DFT results

harmonic transition-state theory on optB88-vdW//rev-vdW-DF2 gives the reaction Cu(hfac)(cod)* → Cu(CF3C(O)CC(CF3)O)(cod)* + H* on Al-terminated θ-CuAl2(001) precovered with 13.7 H per nm² (1.83 nm² cell, cod: 1,5-cyclooctadiene, hfac: hexafluoroacetylacetonate) (remark: the same calculation in rev-vdW-DF2 missed its lab check on clean surfaces' barriers; the surface itself rearranges; the layer rearranges into a higher form than its reference, and a lower one may exist; may include a further rebuilding of the surface; may be too fast, as any rise to the separated fragments isn't counted) a log10 of the reactive sticking probability at 300 °C, assuming no blocking by the layer of -1.6.